DFT results

Sc₃H₂S₂ [R3̄m], spin-orbit: if heavy; isotropic Eliashberg theory in r2SCAN; superconducting critical temperature Tc (isotropic Migdal–Eliashberg, r2SCAN, with any spin–orbit coupling correction) 0.7 K
LiGa₂ [Imma], (031) face; r²SCAN (remark: perhaps lowered by a distortion); surface energy γ 0.61 J/m2